First-principles data

Q: What does r2SCAN give for Y3ZrN4 in Cmmm?
A: The phonon-limited resistivity at 300 K along the best direction in r2SCAN, with any correction for spin-orbit coupling is 16.22 μΩ cm.

Q: What does r2SCAN give for Ag₃O in P3̄1m, #162?
A: The phonon-limited resistivity at 300 K along the best direction in r2SCAN, with any correction for spin-orbit coupling is 42.53 μΩ cm.